r²SCAN run on ScMg2SbO6 (R3, #146) finished: self-trapped hole level depth = 2.08 eV, self-trapping energy of the hole polaron = 0.791 eV